PET-OMat-S (machine-learned potential) run on Ga3B5In4P8As4 (C2) finished: volume per atom = 19.0 Å³/atom
GGA-PBEsol run on Au1 Br1 Ca2 O2 (#166) finished: volume per atom = 19.4 Å³/atom
SevenNet-l3i5 (machine-learned potential) run on Al1 F6 Li1 Rb2 (#164) finished: volume per atom = 15.7 Å³/atom
GGA-PBEsol run on Mn2RuSn (F-43m) (remark: doubtful) finished: volume per atom = 14.0 Å³/atom
r²SCAN run on Ge2 Mo1 Ru1 (#4) finished: volume per atom = 14.8 Å³/atom
r²SCAN run on Bi2 Br1 I1 Pb4 (#10) finished: volume per atom = 36.4 Å³/atom
r²SCAN run on Mo2Ir3Si4 (Imm2) finished: volume per atom = 16.1 Å³/atom
r²SCAN run on Cl1 Fr2 H1 (#166) finished: volume per atom = 40.3 Å³/atom